Simulation summary

PtAu2Ga3 (C2) by PBEsol → D_calc 12.59 g/cc, average nearest-neighbor distance ⟨dNN⟩ 2.572 Å, unit-cell edge length a 7.122 Å, b lattice parameter 5.924 Å, unit-cell parameter c 4.995 Å, ∠(a, c) of the conventional cell 91.87 degrees